1. LiTaO₃(11-20) deposited on TiN(100): r2SCAN+rVV10 (remark: an idealized interface; this method failed its lab check) inverse areal capacitance of the interface with ions held fixed -1.6 m²/F, EOT increase with ions held fixed -0.6 Å
2. hexagonal Si₃N₄(10-10) deposited on Ti(0001), which rearranged: r2SCAN+rVV10 (remark: an idealized interface; this method failed its lab check) inverse areal capacitance of the interface with ions held fixed -1.7 m²/F, EOT increase with ions held fixed -0.6 Å
3. monoclinic Al₂O₃(100) deposited on RuAl(110): r2SCAN+rVV10 (remark: an idealized interface; this method failed its lab check) inverse areal capacitance of the interface with ions held fixed 0.4 m²/F, EOT increase with ions held fixed 0.1 Å
4. LaOBr(001) deposited on CoSi₂(110): r2SCAN+rVV10 (remark: an idealized interface; this method failed its lab check) inverse areal capacitance of the interface with ions held fixed 5.8 m²/F, EOT increase with ions held fixed 2.0 Å
5. Ta₂O₅(100) deposited on WN(0001): r2SCAN+rVV10 (remark: an idealized interface; this method failed its lab check) inverse areal capacitance of the interface with ions held fixed -1.5 m²/F, EOT increase with ions held fixed -0.5 Å
6. Mg(OH)₂(0001) deposited on RuO₂(101): r2SCAN+rVV10 (remark: an idealized interface; this method failed its lab check) inverse areal capacitance of the interface with ions held fixed 3.6 m²/F, EOT increase with ions held fixed 1.2 Å
7. MgAl₂O₄(100) deposited on VN(100): r2SCAN+rVV10 (remark: an idealized interface; this method failed its lab check) inverse areal capacitance of the interface with ions held fixed 0.8 m²/F, EOT increase with ions held fixed 0.3 Å
8. PbZrO₃(001) (distorted by relaxation) deposited on WN(10-12): r2SCAN+rVV10 (remark: an idealized interface; this method failed its lab check) inverse areal capacitance of the interface with ions held fixed -0.4 m²/F, EOT increase with ions held fixed -0.1 Å
9. Pnma SrZrO3(010) on Fm-3m Rh(100): r2SCAN+rVV10 (remark: an idealized interface; this method failed its lab check) inverse areal capacitance of the interface with ions held fixed -1.9 m²/F, EOT increase with ions held fixed -0.7 Å
10. MgO(100) deposited on cubic TaN(100), which rearranged: r2SCAN+rVV10 (remark: an idealized interface; this method failed its lab check) inverse areal capacitance of the interface with ions held fixed 1.5 m²/F, EOT increase with ions held fixed 0.5 Å
11. AlN(11-20) deposited on Ti(10-10), which rearranged: r2SCAN+rVV10 (remark: an idealized interface; this method failed its lab check) inverse areal capacitance of the interface with ions held fixed -0.7 m²/F, EOT increase with ions held fixed -0.2 Å
12. BiOCl(001) deposited on Ti(10-11): r2SCAN+rVV10 (remark: an idealized interface; this method failed its lab check) inverse areal capacitance of the interface with ions held fixed 0.7 m²/F, EOT increase with ions held fixed 0.2 Å
13. Pnma LaLuO3(100) on Fm-3m Pt(100): r2SCAN+rVV10 (remark: an idealized interface; this method failed its lab check) inverse areal capacitance of the interface with ions held fixed -0.6 m²/F, EOT increase with ions held fixed -0.2 Å
14. β-Si₃N₄ deposited on Si(111): r2SCAN+rVV10 (remark: an idealized interface; not checked against measurements) inverse areal capacitance of the interface with ions held fixed 12.8 m²/F, EOT increase with ions held fixed 4.4 Å
15. tetragonal HfO₂(100) (distorted by relaxation) deposited on NiAl(110): r2SCAN+rVV10 (remark: an idealized interface; this method failed its lab check) inverse areal capacitance of the interface with ions held fixed 0.5 m²/F, EOT increase with ions held fixed 0.2 Å
16. BiOCl(001) deposited on bcc W(100): r2SCAN+rVV10 (remark: carriers leaked into the film; an idealized interface; this method failed its lab check) inverse areal capacitance of the interface with ions held fixed -1.5 m²/F, EOT increase with ions held fixed -0.5 Å